DFT-PBEsol predicts that Hf4GaO8 (F-43m) has an electronic DOS in a window of about ±0.4 eV centered on the Fermi energy of 0.227 states/eV per atom.
WC gives Cu₂CdGeS₂Te₂ (#40) an electronic DOS in a window of about ±0.4 eV centered on the Fermi energy of 0.141 states/eV per atom.
optB88-vdW gives Ti3Au3Zn3Al2Ga (P-1) an electronic DOS in a window of about ±0.4 eV centered on the Fermi energy of 0.619 states/eV per atom.
r²SCAN+rVV10 gives Pt7Ge2Si2 (P3m1) an electronic DOS in a window of about ±0.4 eV centered on the Fermi energy of 0.338 states/eV per atom.
DFT-PBEsol gives MgY₂Ag (#119) an electronic DOS in a window of about ±0.4 eV centered on the Fermi energy of 0.944 states/eV per atom and a relative energy vs. P4mm ordering of 20.08 meV atom⁻¹.
DFT-r2SCAN predicts that Re3VS6Se2 (P3m1) has an electronic DOS in a window of about ±0.4 eV centered on the Fermi energy of 0.584 states/eV per atom, a spin polarisation near the Fermi level of 31.37 % and a max. atomic spin moment ms of 0.859 Bohr magnetons.
optB88-vdW gives PtNb₂S₆ (#2) (ordered P1̄ structure) an electronic DOS in a window of about ±0.4 eV centered on the Fermi energy of 0.400 states/eV per atom.
DFT-HSE06 gives UFe₆Ge₆ (#191) an electronic DOS in a window of about ±0.4 eV centered on the Fermi energy of 0.307 states/eV per atom, a spin polarisation near the Fermi level of -8.18 % and a max. atomic spin moment ms of 2.933 Bohr magnetons.